[r2SCAN meta-GGA] orthorhombic NpNiSn (#62): partial DOS of Np 6d states at E_F per eV and Np atom = 0.52, partial DOS of Np 5f states at E_F per eV and Np atom = 0.42, partial DOS of Ni 3d states at E_F per eV and Ni atom = 0.56, partial DOS of Sn 5s states at E_F per eV and Sn atom = 0.023, partial DOS of Sn 5p states at E_F per eV and Sn atom = 0.42
[r2SCAN meta-GGA] orthorhombic Ag4AuF5 (#71): average QTAIM atomic volume of Ag = 17.1 Å3, average QTAIM atomic volume of Au = 21.1 Å3, average QTAIM atomic volume of F = 13.3 Å3
[HSE06 hybrid DFT] orthorhombic Ba2Si2O5(OH)2·H2O (#43): calculated band gap = 6.59 eV
[r2SCAN+U shifted to the HSE06 gap] triclinic Co2HAsO6 (#1): calculated E_onset − E_g = 0.02 eV, absorption threshold for vertical transitions at α = 10 μm⁻¹ = 2.67 eV, 589 nm absorption coefficient due to k-conserving transitions = 0.00 per μm, η_max of an ideal 0.5 μm thick solar cell (direct transitions only) = 10.9 %
[r2SCAN meta-GGA] orthorhombic AgGa5 (#65): hyperbolic window width = 0.00 eV, mean imaginary part of the interband dielectric function from 800 to 2500 nm = 77
[r2SCAN+rVV10] rhombohedral Na3GdI3Br3 (#146): effective density of states for holes at T = 300 K = 1.4e+20 cm⁻³, E(VB) − E(VB−1) in the spin channel of the valence-band maximum = 0.00 eV, energy separation between the spin-up and spin-down valence-band maxima = 0.04 eV
[r2SCAN meta-GGA] monoclinic YSc2ZrS4 (#10): daylight transmission at 10 nm thickness = 68 %, hyperbolic window width = 0.00 eV, mean imaginary part of the interband dielectric function from 800 to 2500 nm = 18
[r2SCAN+rVV10 shifted to the HSE06 gap] C8H10Cl2N6Zn (C2/c): absorption threshold for vertical transitions at α = 1 μm⁻¹ = 4.10 eV, calculated E_onset − E_g = 0.17 eV, absorption threshold for vertical transitions at α = 10 μm⁻¹ = 4.28 eV, 589 nm absorption coefficient due to k-conserving transitions = 0.00 per μm, η_max of an ideal 0.5 μm thick solar cell (direct transitions only) = 0.0 %